First-principles data

We ran HSE06 on oxygen vacancy with incorporated fluorine near the interface between amorphous Al2O3 and the amorphous InGaZnO4 beneath it (0.6 Å into the amorphous Al2O3 from interface 1) (remark: one site in one model; a lower structure may be missing; not checked against measurements) and found that its F binding energy relative to interstitial F 4.2 Å into a-Al2O3, positive if bound, EF at the VBM of a-InGaZnO4 is 0.84 eV, its F binding energy relative to interstitial F 4.2 Å into a-Al2O3, positive if bound, EF at midgap of a-InGaZnO4 is 0.84 eV and its binding energy versus interstitial F 4.2 Å into amorphous Al2O3, positive if bound, n-type limit with EF at the a-InGaZnO4 CBM is 0.84 eV.